DFT results

formula  space group  system  theory  result
ScAlN₂  No. 26  free holes  PBEsol on HSE06 bands  conductivity effective mass m*a (300 K) 3.9 mₑ; conductivity effective mass along b at 300 K 1.7 mₑ; conductivity effective mass m*σ along c (T = 300 K) 0.75 mₑ
Sr6Te3SeS2  C2/m  at 600 K  r2SCAN+rVV10  phonon frequency below which 50% of the heat is carried 44 cm^-1; phonon frequency below which 90% of the heat is carried 97 cm^-1